crystal; symmetry; system; method; remark; log₁₀ c_eq (dissolved B atoms per host atom, T = 100 °C); log₁₀ c_eq (dissolved B atoms per host atom, T = 400 °C); log₁₀ c_eq (dissolved B atoms per host atom, T = 800 °C)
W; Pm-3n, No. 223; vacancy-trapped boron, minimum-energy W site, vacancies in thermal equilibrium, B2H6 and H2 each at 1 bar, with no compound allowed to form; DFT-r2SCAN; not checked against measurements; -26.4; -11.9; -5.0